DFT results

Compound; Symmetry; Functional; Energy of mixing from In3Al2P3Sb2 and Ga3Al2P3Sb2 in the R3m structure [meV/atom]
InGa5Al4P6Sb4; Cm, monoclinic; SG4; -1.852
In3Ga3Al4P6Sb4; Cm; DFT (r2SCAN); 4.147